Computed values

According to r2SCAN+rVV10, SrZnAsCl (R-3m, No. 166) has a closest Zn–As contact distance of 2.56 Å and a closest Sr–Cl contact distance of 2.86 Å.